Simulation summary

With rev-vdW-DF2, we obtain for Ti₂WSe₆ (titanium tungsten selenide) (C2/m) a density of states within about 0.2 eV of the Fermi energy of 0.588 states/eV per atom.